Formula, System, Theory, Remark, Zr 3d binding energy shift relative to defect-free bulk in the initial-state approximation (single atom 3.0 Å from the defect centre) [eV], "Initial-state Zr 3d core-level binding-energy shift relative to the perfect crystal (single atom 3.2 Å from the defect center, lower value of the 2 inequivalent sites at that distance) [eV]", "Zr 3d BE shift vs. defect-free bulk in the initial-state approximation (single atom 3.2 Å from the defect centre, higher-valued of 2 environments at this distance) [eV]", Zr 3d binding energy shift relative to defect-free bulk in the initial-state approximation (single atom 3.3 Å from the defect centre) [eV], Zr 3d binding energy shift relative to defect-free bulk in the initial-state approximation (single atom 4.1 Å from the defect centre) [eV]
m-zirconia, "V_{Zr}–Cl_{O}, charge -3, on the O site with 3 Zr at 2.05 to 2.16 Å", r²SCAN, "such values missed their lab check, which had only other elements", -0.39, -0.82, -0.57, -0.29, -0.88